First-principles data

We ran optB88-vdW on the (110) surface of MgHfN2 (I-42d) (6.9 Å film) and found that its computed electronic band gap is 1.19 eV.

When a neutral Ga vacancy in alpha-GaAgO2 (R-3m) (28-atom cell) is calculated with PBEsol, the mean radial displacement of the defect's first coordination shell (positive outward) is 0.192 Å and the largest host-atom relaxation distance is 0.193 Å.

We ran r²SCAN on SnSiO4 (I41md) and found that its directionally averaged hole effective mass (harmonic mean) is 1.412 m_e.

We ran HSE06@PBE on a sheet of AlN (P-6m2) (3 layers) and found that its ionisation energy is 5.92 eV. As measured, AlN (P63mc) has an ionisation energy of 9.5 eV (air-exposed epitaxial film, unchanged after sputter and anneal, synchrotron ARUPS).